Simulation summary

Formula & System & Method & Remark & Electronic reaction energy [eV] & Reaction free energy with each gas at 1 bar (200 °C) [eV] & Reaction free energy with each gas at 1 bar (300 °C) [eV] & Reaction free energy with each gas at 1 bar (400 °C) [eV] \\
\hline
reaction Sc(N(CH3)2)3(g) + 1/3 Si3H8(g) → ScSi(s) + 3 CH3NCH2(g) + 17/6 H2(g) & - & RPBE//rev-vdW-DF2 & this method missed its lab check, putting depositions too far uphill & 2.35 & -0.92 & -1.49 & -2.06 \\
the reaction 9 Ni2Al3(s) + Ni(PF3)4(g) → 4 AlF3(s) + 19 NiAl(s) + 4 AlP(s) & - & optB88-vdW//rev-vdW-DF2 & this method missed its lab check, putting depositions too far uphill & -23.24 & -21.97 & -21.71 & -21.44 \\
reaction Ru(hfac)2(CO)2(g) + 5 H2(g) + 6 O2(g) → Ru(s) + 6 CO2(g) + 6 CO(g) + 12 HF(g) & hfac: hexafluoroacetylacetonate & RPBE//rev-vdW-DF2 & this method missed its lab check, putting depositions too far uphill & -26.63 & -35.74 & -37.66 & -39.56 \\
the reaction W(s) + Si2H6(g) → WSi2(s) + 3 H2(g) & - & rev-vdW-DF2 & not checked against measurements & -1.46 & -2.42 & -2.59 & -2.77 \\
reaction 19/16 Mo5Si3(s) + MoF5(g) → 37/16 Mo3Si(s) + 5/4 SiF4(g) & - & rev-vdW-DF2 & this method missed its lab check, putting depositions too far uphill & -4.81 & -4.66 & -4.64 & -4.61 \\
reaction Ni(EtCp)2(g) + 2 SiH2I2(g) → NiSi2(s) + 2 cyclo[C(CHCH3)CHCHCHCH](g) + 3 H2(g) + 2 I2(g) & - & r2SCAN+rVV10//rev-vdW-DF2 & this method missed its lab check, putting depositions too far uphill & 3.63 & 0.95 & 0.47 & -0.01 \\
the reaction Ni(Me-amd)2(g) + 2 SiH2I2(g) → NiSi(s) + 2 CH3NC(CH3)NCH2(g) + SiI4(g) + 3 H2(g) & Me-amd: N,N'-dimethylacetamidinate & r2SCAN+rVV10//rev-vdW-DF2 & this method missed its lab check, putting depositions too far uphill & 1.05 & -1.02 & -1.37 & -1.73 \\
reaction Cu(hfac)2(g) + [AlI3]2(g) + 21/2 H2(g) → CuAl(s) + Al(hfac)I2(g) + CH3CCH(g) + C2H4(g) + 2 H2O(g) + 6 HF(g) + 4 HI(g) & hfac: hexafluoroacetylacetonate & RPBE//rev-vdW-DF2 & this method missed its lab check, putting depositions too far uphill & -2.71 & -4.66 & -5.26 & -5.84 \\